{"formula": "an As dangling bond (backed by one As, one Ga and one In) with O in place of the As near the interface of Al2O3 on As-terminated In0.5Ga0.5As(001)", "case": "0.9 Å into the In0.5Ga0.5As from interface 1, the upper As-terminated (001) face of In0.5Ga0.5As against Al2O3", "xc": "HSE06 hybrid DFT", "remark": "one site in one model; this method missed its lab check", "one third of the trace of the 75As hyperfine tensor A, atom with the most spin, charge state +1 [MHz]": 188.3}